{"formula": "SrTa3O6", "sg": "R3m", "xc": "optB88-vdW", "density of electronic states g(E) within roughly 0.4 eV on either side of the Fermi level [states/eV per atom]": 0.416}
{"formula": "cubic PdBiS", "sg": "P2₁3, No. 198", "xc": "optB88-vdW", "density of electronic states g(E) within roughly 0.4 eV on either side of the Fermi level [states/eV per atom]": 0.414}